When tetragonal MgSn2GeO4 [#107] is calculated with r2SCAN+rVV10 (remark: doubtful: the cell and its end members may not have kept one structure), the E_mix (ref. MgSn3O4 and MgGe3O4, both I4mm) is 8.597 meV atom⁻¹.